Calculated properties

Q: What does ωB97M-V/SMD//B3LYP-D4 give for the first transition state in the aqueous cleavage of the Zr-O bond of Zr(OH)F2-OZr(OH)3 (a cluster model of ZrO2) by H3PO4 (3 further explicit waters, etchant at 1 mol/L, a path on which the metal first binds the new group; at this point: Zr-O forms)?
A: The bond order (Wiberg) of the Zr–O linkage to the departing fragment is 0.93, the central Zr atomic charge (IAO) is 1.86 e, the charge of the departing O atom in the intrinsic atomic orbital basis is -0.81 e and the Zr-O Wiberg bond order (forming bond) is 0.05.

Q: What does ωB97M-V/SMD//B3LYP-D4 give for the second transition state in the aqueous cleavage of the Zr-O bond of Zr(OH)3-OZr(OH)3 (a cluster model of ZrO2) by HF2⁻ (4 further explicit waters, etchant at 1 mol/L, a path on which the metal first binds the new group; at this point: Zr-F forms and Zr-O breaks)?
A: The bond order (Wiberg) of the Zr–O linkage to the departing fragment is 0.44, the central Zr atomic charge (IAO) is 1.75 e, the charge of the departing O atom in the intrinsic atomic orbital basis is -0.85 e and the Zr-F Wiberg bond order (forming bond) is 0.09.